First-principles data

r2SCAN with HSE06 band edges gives O substituting for F (O_{F}) in Ag2HfF6 (P-62m) (Wyckoff 3f, x = 0.23, y = 0, z = 0) (remark: further charges may be stable) an emission width at 300 K (electron capture at charge 0) of 0.66 eV. DD-RSH-CAM gives W substituting for Cd (W_{Cd}) in sphalerite-type CdTe an emission width at 300 K (electron capture at charge +2) of 0.30 eV. r2SCAN+rVV10 with HSE06 band edges gives a Se antisite on the Zn site (Se_{Zn}) in ordered Hg0.25Zn0.75Se (Pmn2_1) (at (0, 0.83, 0.49), Wyckoff 2a) an emission width at 300 K (hole capture at charge -2) of 0.32 eV. r2SCAN with HSE06 band edges predicts that O vacancy in NaVO2F2 (P21) (site 2a at 0.22 0.04 0.56) (remark: further charges may be stable) has an emission width at 300 K (hole capture at charge +1) of 0.64 eV. r2SCAN with HSE06 band edges gives interstitial Li (Li_{i}) in Nb2P4O15 (P2_1) an emission width at 300 K (hole capture at charge 0) of 0.56 eV. r2SCAN with HSE06 band edges gives Tm incorporated on the Cu sublattice in chalcopyrite CuGaS2 (remark: further charges may be stable) an emission width at 300 K (hole capture at charge 0) of 0.41 eV. r2SCAN with HSE06 band edges gives N substituting for O (N_{O}) in petedunnite (CaZnSi2O6) (C2/c) (site (0.15, 0.02, 0.01), multiplicity 8, Wyckoff letter f) an emission width at 300 K (electron capture at charge 0) of 0.83 eV. r2SCAN with HSE06 band edges gives O vacancy in BaLa2Sc2O7 (P42/mnm) (site 8j at 0.3 0.3 0.29) (remark: further charges may be stable) an emission width at 300 K (hole capture at charge +1) of 0.56 eV. r2SCAN with HSE06 band edges gives N substituting for O (N_{O}) in hexagonal BaAl2O4 (P6_3) (on the 6c site with fractional coordinates (0.18, 0.68, 0.74)) (remark: further charges may be stable) an emission width at 300 K (hole capture at charge -1) of 0.68 eV. r2SCAN with HSE06 band edges gives Sr on Ga's site in Sr3Ga2O6 (I4/mmm) an emission width at 300 K (electron capture at charge 0) of 0.67 eV. r2SCAN+rVV10 with HSE06 band edges gives Sn on In's site in AgZnInTe3 (Cm) an emission width at 300 K (hole capture at charge 0) of 0.25 eV. r2SCAN with HSE06 band edges gives a missing Sr atom (V_{Sr}) in SrBe3O4 (P-62c) (remark: further charges may be stable) an emission width at 300 K (electron capture at charge -1) of 0.80 eV. r2SCAN with HSE06 band edges gives Mg substituting for Y (Mg_{Y}) in Y4Hf3O12 (P-1) (2i site at (0.11, 0.13, 0.4)) an emission width at 300 K (electron capture at charge 0) of 0.72 eV. r2SCAN with HSE06 band edges gives N on O's site in BaDy2PdO5 (P4/mbm) (site 8k at 0.36 0.86 0.26) an emission width at 300 K (electron capture at charge 0) of 0.51 eV. r2SCAN with HSE06 band edges gives Ni on Lu's site in NaLuS2 (R-3m) an emission width at 300 K (electron capture at charge 0) of 0.49 eV. r2SCAN+rVV10 with HSE06 band edges predicts that Mg substituting for Al (Mg_{Al}) in LiAlTe2 (I-42d) (remark: further charges may be stable) has an emission width at 300 K (electron capture at charge 0) of 0.34 eV. r2SCAN+rVV10 with HSE06 band edges gives a missing S atom (V_{S}) in bismuthinite (Bi2S3) (on the 4c site with fractional coordinates (0.21, 0.25, 0.31)) (remark: further charges may be stable) an emission width at 300 K (hole capture at charge 0) of 0.46 eV. r2SCAN with HSE06 band edges gives a Se antisite on the Zn site (Se_{Zn}) in ZnBe2Se3 (Cc) an emission width at 300 K (hole capture at charge -1) of 0.56 eV. r2SCAN with HSE06 band edges predicts that Ir substituting for Ga (Ir_{Ga}) in monoclinic Ga2O3 (4i site at (0.34, 0, 0.19)) has an emission width at 300 K (hole capture at charge 0) of 0.59 eV. r2SCAN+rVV10 with HSE06 band edges gives a missing Te atom (V_{Te}) in KNaTe (Pnma) (remark: further charges may be stable) an emission width at 300 K (electron capture at charge +2) of 0.41 eV. r2SCAN with HSE06 band edges gives Ba substituting for Si (Ba_{Si}) in α-Si3N4 (on the 6c site with fractional coordinates (0.08, 0.51, 0)) (remark: further charges may be stable) an emission width at 300 K (electron capture at charge -1) of 0.70 eV. HSE gives a missing Si atom (V_{Si}) in breyite (CaSiO3) (2i site at (0.27, 0.77, 0.98)) (remark: further charges may be stable) an emission width at 300 K (hole capture at charge -2) of 0.97 eV. r2SCAN+rVV10 with HSE06 band edges gives Cr on Cd's site in HgCd3S4 (P-43m) an emission width at 300 K (hole capture at charge 0) of 0.31 eV. r2SCAN with HSE06 band edges gives a missing O atom (V_{O}) in TiGe2O6 (C2/c) (site (0.14, 0.23, 0.24), multiplicity 8, Wyckoff letter f) an emission width at 300 K (hole capture at charge -1) of 0.60 eV.